According to r²SCAN+rVV10, MgNiGe [P4/nmm] has a net spin moment of 0.00 μB/atom.
According to DFT (r2SCAN), CsGaOBr2 [Pbcm] has a net spin moment of 0.00 μB/atom.
At the DFT (r2SCAN) level, Ra3Ba2Ge3 [I-42m] shows a net spin moment of 0.00 μB/atom.
According to r²SCAN+rVV10, TaMoSe4 [Pm] has a net spin moment of 0.00 μB/atom.
According to DFT (PBEsol), Cu2GeS4 [P-3m1] has a net spin moment of 0.00 μB/atom.
According to hybrid DFT (HSE06), Li2AgP [P63/mmc] has a net spin moment of 0.00 μB/atom.
At the DFT (PBEsol) level, Rb2Ti3O7 [R-3m] shows a net spin moment of 0.00 μB/atom.
At the DFT (r2SCAN) level, β-Y2Si2O7 [C2/m] shows a net spin moment of 0.00 μB/atom.
At the DFT (r2SCAN) level, Cs2Na3(CN2)2(N3) [Fmm2] shows a net spin moment of 0.00 μB/atom.
At the DFT (r2SCAN) level, SrBiO2I [Cmcm] shows a net spin moment of 0.00 μB/atom.
According to hybrid DFT (HSE06), KMgN [P4/nmm] has a net spin moment of 0.00 μB/atom.
At the r²SCAN+rVV10 level, Ra2SrBr6 [P-6] shows a net spin moment of 0.00 μB/atom.